Computed values

Q: What does r²SCAN + harmonic transition-state theory give for a Si dangling bond backed by two Si and one O near the SiO2/Si0.75Ge0.25(001) interface, with the Si0.75Ge0.25 strained to Si (0.7 Å into the Si0.75Ge0.25 from interface 2, total charge 0, reaction: Si-H + H′2 → Si-H′ + HH′) (remark: one path at one site in one model; the products have a lower arrangement; only H's modes are counted; no tunnelling; the same calculation in HSE06 missed its lab check)?
A: The factor by which the reverse reaction is faster with hydrogen than with deuterium at 125 °C is 2.4 and the factor by which the reverse reaction is faster with hydrogen than with deuterium at 400 °C is 2.1.